rhombohedral Mg3Au2Al7 (R-3m) / r2SCAN / EFG tensor eigenvalue Vzz for Au -18.0 ×10²¹ V/m² / EFG asymmetry parameter η at the Au site 0.00 / size of the Au NMR quadrupolar coupling CQ 239 MHz / highest nuclear quadrupole resonance frequency of gold 119 MHz
tetragonal NbIrAuZn (P4mm) / r2SCAN / EFG tensor eigenvalue Vzz for Ir 9.78 ×10²¹ V/m² / EFG asymmetry parameter η at the Ir site 0.00
hexagonal La6RhZn2 (P-62m) / r2SCAN / EFG tensor eigenvalue Vzz for Rh 10.8 ×10²¹ V/m² / EFG asymmetry parameter η at the Rh site 0.00 / EFG tensor eigenvalue Vzz for Zn 4.00 ×10²¹ V/m² / EFG asymmetry parameter η at the Zn site 0.11 / size of the Zn NMR quadrupolar coupling CQ 11.8 MHz / highest nuclear quadrupole resonance frequency of zinc 3.53 MHz
tetragonal PtAu4Zn5 (P4/mmm) / r2SCAN / EFG tensor eigenvalue Vzz for Pt 6.47 ×10²¹ V/m² / EFG asymmetry parameter η at the Pt site 0.00
rhombohedral PbSb2Te4 (R-3m) / r²SCAN+rVV10 / EFG tensor eigenvalue Vzz for Sb -0.46 ×10²¹ V/m² / EFG asymmetry parameter η at the Sb site 0.00 / size of the Sb NMR quadrupolar coupling CQ 6.01 MHz / highest nuclear quadrupole resonance frequency of antimony 1.80 MHz
orthorhombic Rb2AuAs (Cmcm) / r²SCAN+rVV10 / EFG tensor eigenvalue Vzz for Au -51.9 ×10²¹ V/m² / EFG asymmetry parameter η at the Au site 0.05
rhombohedral Sb2SiTe4 (R-3m) / r²SCAN+rVV10 / EFG tensor eigenvalue Vzz for Sb 1.01 ×10²¹ V/m² / EFG asymmetry parameter η at the Sb site 0.00 / size of the Sb NMR quadrupolar coupling CQ 13.2 MHz / highest nuclear quadrupole resonance frequency of antimony 3.97 MHz
tetragonal Hg2Cd (I4/mmm) / r2SCAN / EFG tensor eigenvalue Vzz for Hg -24.2 ×10²¹ V/m² / EFG asymmetry parameter η at the Hg site 0.00 / size of the Hg NMR quadrupolar coupling CQ 226 MHz / highest nuclear quadrupole resonance frequency of mercury 113 MHz
triclinic SrAuF6 (P-1) / r2SCAN / EFG tensor eigenvalue Vzz for Au -22.3 ×10²¹ V/m² / EFG asymmetry parameter η at the Au site 0.19
trigonal NiAu2Sb6 (P-31m) / r²SCAN+rVV10 / EFG tensor eigenvalue Vzz for Au -3.90 ×10²¹ V/m² / EFG asymmetry parameter η at the Au site 0.00
monoclinic IrHBr4 (C2/c) / r²SCAN+rVV10 / EFG tensor eigenvalue Vzz for Ir 4.72 ×10²¹ V/m² / EFG asymmetry parameter η at the Ir site 0.16 / size of the Ir NMR quadrupolar coupling CQ 93.2 MHz / highest nuclear quadrupole resonance frequency of iridium 46.8 MHz
trigonal Hf3Co8Au (P3m1) / r2SCAN / EFG tensor eigenvalue Vzz for Au -0.03 ×10²¹ V/m²